Simulation summary

At the PBE0-D3(BJ)/SMD//B3LYP-D4 level, Si-Ge cleavage by aqueous HF/HCl in a Si(GeH3)(OH)2-GeH3 cluster representing SiGe (explicit solvation by 3 extra waters, 1 molar etchant in preassociated form, associative channel) (remark: this method missed its lab check; ωB97M-V's barriers for Ge and SiGe are far above those from measured etch rates) shows a log10 of the per-bond transition state theory rate in s⁻¹ at 25 °C with 1 M preformed etchant complex of -0.9.
According to r2SCAN-D4/SMD//B3LYP-D4, the reaction in which H2O2 in water oxidizes the cadmium–sulfur bond of the CdS model cluster Cd(OH)(H2O)2-SH (explicit solvation by 3 extra waters, 1 molar etchant, oxidation in more than one elementary step) (remark: this method missed its lab check; the change with temperature is unreliable; the metal has fewer neighbors than in many solids, so may react far more easily than its film; the metal may hold too few waters; ωB97M-V's barriers on metals are below measured ones) has a base-10 logarithm of the per-bond Eyring rate in s⁻¹ at 80 °C and an etchant concentration of 1 mol L⁻¹ of 2.8.
At the ωB97M-V/C-PCM//B3LYP-D4 level, cleavage of the Mo–O bond by the oxygen atom of NH2OH in a MoO2(OH)-OMoO2OH cluster representing MoO3 in water (3 additional explicit water molecules, 1 M etchant, pathway in which the metal first binds the incoming group) (remark: this method missed its lab check; the change with temperature is unreliable; the metal has fewer neighbors than in many solids, so may react far more easily than its film; the metal may hold too few waters; ωB97M-V's barriers on metals are below measured ones; forms with a further bridge, which can be much lower, were left out) shows a base-10 logarithm of the per-bond Eyring rate in s⁻¹ at 80 °C and an etchant concentration of 1 mol L⁻¹ of 6.6.
At the ωB97M-V/SMD//B3LYP-D4 level, the aqueous cleavage of the Hf-O bond of Hf(OH)3-OZr(OH)3 (a cluster model of doped or mixed HfO2) by F⁻ (3 further explicit waters, etchant at 1 mol/L, a path on which the metal first binds the new group) (remark: this method missed its lab check; the change with temperature is unreliable; the metal has fewer neighbors than in many solids, so may react far more easily than its film; the metal may hold too few waters; ωB97M-V's barriers on metals are below measured ones; forms with a further bridge, which can be much lower, were left out) shows a base-10 logarithm of the per-bond Eyring rate in s⁻¹ at 80 °C and an etchant concentration of 1 mol L⁻¹ of 4.3.
At the r2SCAN-D4/SMD//B3LYP-D4 level, the aqueous cleavage of the Ge-N bond of Ge(OH)3-NHGeH3 (a cluster model of germanium oxynitride) by water (+3 explicit H2O, pure H2O, associative) (remark: this method missed its lab check; the change with temperature is unreliable) shows a log10 of the Eyring rate constant per bond (s⁻¹) in pure water at 80 °C of 6.3 and a log10 of the Eyring rate constant per bond (s⁻¹) in pure water at 160 °C of 5.7.
At the ωB97M-V/C-PCM//B3LYP-D4 level, HF2⁻-mediated Si–O bond scission in the SiO2 model cluster Si(OH)3-OSiH3 in water (6 additional explicit water molecules, 1 M etchant, associative mechanism) (remark: this method missed its lab check; the change with temperature is unreliable) shows a base-10 logarithm of the per-bond Eyring rate in s⁻¹ at 80 °C and an etchant concentration of 1 mol L⁻¹ of 2.2.
At the LC-ωPBE-D3(BJ)/SMD//B3LYP-D4 level, the aqueous cleavage of the Al-N bond of AlCl2(H2O)-NHAl(OH)2(H2O) (a cluster model of AlN) by F⁻ (3 further explicit waters, etchant at 1 mol/L, a path on which the metal first binds the new group) (remark: this method missed its lab check; the change with temperature is unreliable; the metal has fewer neighbors than in many solids, so may react far more easily than its film; the metal may hold too few waters; ωB97M-V's barriers on metals are below measured ones; forms with a further bridge, which can be much lower, were left out) shows a base-10 logarithm of the per-bond Eyring rate in s⁻¹ at 80 °C and an etchant concentration of 1 mol L⁻¹ of 4.1.
At the ωB97M-V/C-PCM//B3LYP-D4 level, the splitting of the Si–Br bond in Si(SiH3)3–Br (a cluster mimicking Si after halogen-based etching) on reaction with H3PO4 under aqueous conditions (3 additional explicit water molecules, 1 M etchant, associative mechanism) (remark: this method missed its lab check; the change with temperature is unreliable) shows a base-10 logarithm of the per-bond Eyring rate in s⁻¹ at 80 °C and an etchant concentration of 1 mol L⁻¹ of 7.9 and a base-10 logarithm of the per-bond Eyring rate in s⁻¹ at 160 °C and an etchant concentration of 1 mol L⁻¹ of 7.1.